First-principles data

Compound	Symmetry	Case	Functional	Remark	Result
cubic carbon (C)	Fd-3m	Sb_C defect, charge state 0, total spin 1/2, approximate point group C3v	r²SCAN on HSE06 geometries	the cell is far too small for this state	total carbon spin population 0.96 electrons; total antimony spin population 0.04 electrons
3C-SiC	F-43m	Fe on Si's site, 3C polytype, charge +2, spin 1, about Td symmetry	PBEsol on HSE06 geometries	may be spin-contaminated	total carbon spin population 0.10 electrons; total iron spin population 1.70 electrons; total silicon spin population 0.20 electrons
bixbyite indium sesquioxide	Ia-3	nearest-neighbor Sn_In–C_O pair, defect charge 0, S = 1/2, In position (6 × O, d_avg = 2.18 Å), ~C1 point symmetry	DD-PBE0 on HSE06 geometries	-	total carbon spin population 0.71 electrons; total indium spin population 0.07 electrons; total oxygen spin population 0.22 electrons; total tin spin population 0.00 electrons
beta-Ga2O3	C2/m	C on O's site next to Sn on Ga's site, charge 0, spin 1/2, on the Ga site with 6 O at a mean 2.00 Å and the O site with 3 Ga at a mean 1.87 Å, about Cs symmetry	DD-PBE0 on HSE06 geometries	this charge is never the stable one	total carbon spin population 0.82 electrons; total gallium spin population 0.02 electrons; total oxygen spin population 0.15 electrons; total tin spin population 0.01 electrons
HfZrO4	Pc	C on O's site next to Sr on Hf's site, polar orthorhombic phase, Hf and Zr in alternate (001) planes, charge +1, spin 1/2, on the O site with 2 Hf and 2 Zr at a mean 2.19 Å, about C1 symmetry	PBEsol on HSE06 geometries	this charge is never the stable one	total carbon spin population 0.51 electrons; total hafnium spin population 0.07 electrons; total oxygen spin population 0.30 electrons; total strontium spin population 0.00 electrons; total zirconium spin population 0.12 electrons
monoclinic zirconium oxide	P21/c	nearest-neighbor Y_Zr–C_O pair, defect charge +2, S = 1/2, O position (3 × Zr, d_avg = 2.09 Å), ~C1 point symmetry	HSE06	-	total carbon spin population 0.51 electrons; total oxygen spin population 0.29 electrons; total yttrium spin population 0.00 electrons; total zirconium spin population 0.20 electrons
alpha-quartz SiO2	P3221	C on Si's site next to Zr on Si's site, charge -1, spin 1/2, about C1 symmetry	DD-PBE0 on HSE06 geometries	a lower, rearranged state exists	total carbon spin population 0.67 electrons; total oxygen spin population 0.30 electrons; total silicon spin population 0.00 electrons; total zirconium spin population 0.03 electrons
orthorhombic hafnium dioxide (HfO2)	Pca21	nearest-neighbor Ti_Hf–C_O pair, defect charge +1, S = 1/2, O position (3 × Hf, d_avg = 2.10 Å), ~C1 point symmetry	PBEsol on HSE06 geometries	this charge is never the stable one; the electron may be partly the host's own	total carbon spin population 0.54 electrons; total hafnium spin population 0.04 electrons; total oxygen spin population 0.24 electrons; total titanium spin population 0.17 electrons
β-Si3N4	P63/m	C on Si's site next to Ti on Si's site, charge +1, spin 1/2, about C1 symmetry	r²SCAN on HSE06 geometries	-	total carbon spin population 0.00 electrons; total nitrogen spin population 0.99 electrons; total silicon spin population 0.01 electrons; total titanium spin population 0.00 electrons
indium(III) phosphide (InP)	-	nearest-neighbor C_P–C_P pair, q = +1, S = 1/2, approximate Cs symmetry	PBEsol on HSE06 geometries	this charge is never the stable one	total carbon spin population 0.00 electrons; total indium spin population 0.56 electrons; total phosphorus spin population 0.44 electrons
germanium (Ge)	-	nearest-neighbor V_Ge–C_Ge pair, at the experimental lattice constants, -3 charge state, spin-1/2, near-Cs symmetry	HSE06	-	total carbon spin population 0.61 electrons; total germanium spin population 0.39 electrons